Computed values

[r²SCAN+U] BaSrTiF6 (P2_1/m): E_form = -3.77 eV/atom
[r²SCAN+rVV10] FePdSnGeS4 (Pc): total magnetic moment per atom = 0.00 μB per atom
[r2SCAN meta-GGA] V2Mn2C (P4/nmm): modulus of rigidity = 104 GPa, Young's modulus E = 244 GPa
[r²SCAN+rVV10] Si2CO6 (P2_1/c): mass per unit volume = 2.22 g cm⁻³, signed distance to the hull of all other phases (positive above) = 31 meV per atom, cohesive energy (E_coh) = 6.29 eV/atom
[r²SCAN+rVV10] CuTiS2 (R3m): atomic volume = 16.2 Å3/atom
[r2SCAN meta-GGA] Sr5VSb4 (P1): E_form = -1.08 eV/atom
[r2SCAN meta-GGA] Sc2Mn2CoGa (C2/m): E_form = -0.34 eV/atom
[r2SCAN meta-GGA] Mn2GaSi (C2/m) (remark: the magnetic order is undecided): total magnetic moment per atom = 0.00 μB per atom
[r2SCAN meta-GGA] Sr2AlSbO5 (Pca2_1): E_form = -2.75 eV/atom
[r2SCAN meta-GGA] (110) Bi2ZnO6 surface (P4_2/mnm): surface energy σ = 0.93 J/m^2
[r2SCAN meta-GGA] (103) Mo3Mn surface (P4/mmm): surface energy σ = 2.77 J/m^2
[a fit to the RPA's screening (on r²SCAN's bands)] AgI (F-43m): screening wave vector = 1.18 Å⁻¹